DFT results

Compound, Space group, Functional, Bulk modulus B [GPa], observed
Fe-Rh-Zn-Ga compound FeRh4ZnGa2, P4/mmm, DFT-r2SCAN, 214, -
NiScON, P4/mmm, DFT-r2SCAN, 210, -
Sr-Ni-Pd-Zn compound SrNiPdZn, R3m, DFT-r2SCAN, 61, -
Ta-Co-Ru-Pt compound TaCoRuPt, Pmmm, DFT-r2SCAN, 256, -
dysprosium tin carbide (Dy3SnC), Pm-3m, DFT-r2SCAN, 90, -
H, P63/mmc, r²SCAN+rVV10, 1, "H (solid, P63/mmc): bulk modulus 0.2 GPa"
MgWIr2, P4/mmm, DFT-r2SCAN, 210, -
Sc-Mg-Cu compound Sc3Mg2Cu3, Immm, DFT-r2SCAN, 72, -
YIrSn, P-62m, DFT-r2SCAN, 129, -
Sc4Ru2RhSn, R-3m, DFT-r2SCAN, 133, -
lanthanum rhodium germanide (LaRhGe2), Cmcm, DFT-r2SCAN, 107, -
manganese palladium sulfide (Mn2Pd8S), P4/mmm, DFT-r2SCAN, 159, -
aluminium nitride (AlN), Fm-3m, DFT-r2SCAN, 276, bulk modulus 221 GPa (rocksalt)
Sc-Nb-Co compound Sc5NbCo6, Immm, DFT-r2SCAN, 117, -
C11H10ClNO2S, P-1, r²SCAN+rVV10, 12, -
barium gold zinc silicide (Ba2Au4ZnSi3), P-4m2, DFT-r2SCAN, 81, -
uranium ruthenium boride (URuB4), Cmmm, DFT-r2SCAN, 237, -
Ti-Zn-In compound Ti3ZnIn2, P4/mmm, DFT-r2SCAN, 105, -
ZnSiTeO6, P-31c, DFT-r2SCAN, 165, -
scandium gallium carbide (Sc6Ga2C), Fm-3m, DFT-r2SCAN, 80, -
AlB2-type YB2, P6/mmm, DFT-r2SCAN, 167, -
cubic lead titanium oxide, Pm-3m, DFT-r2SCAN, 193, "PbTiO3 (tetragonal perovskite, P4mm): bulk modulus 85.7 GPa (X-ray diffraction)"
ThZn4, I4/mmm, DFT-r2SCAN, 98, -
magnesium indium rhodium oxide (MgInRhO4), P4122, DFT-r2SCAN, 177, -